First-principles data

Crystal, Symmetry, Theory, Result
monoclinic Rb2BaUTe4, "P2/m, #10", hybrid DFT (HSE06), theoretical least direct gap 1.85 eV
triclinic C15H12ClF2N3O3, "P-1, #2", r²SCAN+rVV10, electron mass (at 5° from b) 3.5 m_e; electron mass (at 10° from the normal to the ab plane) 25 m_e
orthorhombic InGaS3, "Cmc21, #36", r²SCAN with spin–orbit coupling, valence spin splitting 12 meV; conduction spin splitting 0.00 meV
Na2Sc2PaS6, C2/m, DFT (r2SCAN), magnetisation 0.045 T
orthorhombic Mg3Cu3Ga8, "Immm, #71", DFT (r2SCAN), nearest neighbours (Cu–Ga) 2.52 Å; nearest neighbours (Ga–Ga) 2.53 Å; nearest neighbours (Mg–Cu) 2.79 Å; nearest neighbours (Mg–Ga) 2.92 Å
monoclinic Sc3Co2Si4, "C2/m, #12", DFT (r2SCAN), energy of formation -0.76 eV/atom
orthorhombic La2Pd8P, "Amm2, #38", DFT (r2SCAN), mean interband ε2 from 800 to 2500 nm 36
triclinic Li2BaIrCl8, "P-1, #2", r²SCAN+rVV10, distance to the next valence band of its spin 0.00 eV
tetragonal MgGa8, "I4/mmm, #139", DFT (r2SCAN), plasma frequency 9.09 eV; rms Fermi velocity 12.7 ×10⁵ m/s; resistivity times mean free path 7.99 ×10⁻¹⁶ Ω m²; lowest plasma frequency 9.07 eV; highest plasma frequency 9.13 eV; resistivity times mean free path along best axis 7.82 ×10⁻¹⁶ Ω m²
trigonal MnAuSn2, "P-3m1, #164", DFT (r2SCAN), interband ε2 (3 eV) 10; interband ε2 (5 eV) 5.0
MgZrAg2, Fm-3m, DFT (r2SCAN), interband ε2 (3 eV) 7.0; interband ε2 (5 eV) 7.7
tetragonal TiCo4Al3, "I4/mmm, #139", DFT (r2SCAN), wavelength (dip in reflectance) 650 nm; reflectance (dip in reflectance) 43 %
cubic Co8MnS8, "Fm-3m, #225", DFT (r2SCAN), mean Bader charge (Co) 0.57 e; mean Bader charge (Mn) 1.22 e; mean Bader charge (S) -0.73 e
AgBi2S3Cl, P21/m, hybrid DFT (HSE06), theoretical band gap 1.45 eV
tetragonal ScCo4P2, "P42/mnm, #136", DFT (r2SCAN), "electrons per atom (filled shells, Sc 3d) 2.0; band centre from the Fermi level (filled shells, Sc 3d) -2.83 eV; electrons per atom (filled shells, Co 3d) 7.9; band centre from the Fermi level (filled shells, Co 3d) -2.24 eV; electrons per atom (filled shells, P 3p) 3.8; band centre from the Fermi level (filled shells, P 3p) -5.32 eV"
tetragonal Ca2RhPt3Ga4, "P-4m2, #115", DFT (r2SCAN), resistivity times mean free path along worst axis 24.6 ×10⁻¹⁶ Ω m²
tetragonal Sc2Ru5ZnSi2, "P4/mbm, #127", DFT (r2SCAN), states at the Fermi level 0.57 per eV per atom
tetragonal Sc5Ir4Pt, "P4/mmm, #123", DFT (r2SCAN), mean Bader basin volume (Sc) 9.6 Å³; mean Bader basin volume (Ir) 23.9 Å³; mean Bader basin volume (Pt) 24.4 Å³
SrSc4Zn5, P4/mmm, DFT (r2SCAN), interband ε2 (3 eV) 11; interband ε2 (5 eV) 6.0
monoclinic MoF5, "C2/c, #15", hybrid DFT (HSE06), theoretical least direct gap 1.91 eV
trigonal K2Pb2Ti2O7, "P-3, #147", DFT (r2SCAN), mean Bader charge (K) 0.87 e; mean Bader charge (Pb) 1.24 e; mean Bader charge (Ti) 2.22 e; mean Bader charge (O) -1.24 e
Rb2HgBr, Cmcm, r²SCAN+rVV10, energy of formation -1.06 eV/atom
orthorhombic MgP6N12H4, "Cmce, #64", DFT (r2SCAN), bulk modulus 113 GPa
rhombohedral Sc3GaO6, "R-3, #148", DFT (r2SCAN), elastic constant (C11) 323 GPa; elastic constant (C12) 118 GPa; elastic constant (C13) 141 GPa; elastic constant (C33) 264 GPa; elastic constant (C44) 83.7 GPa; elastic constant (C14) -8.6 GPa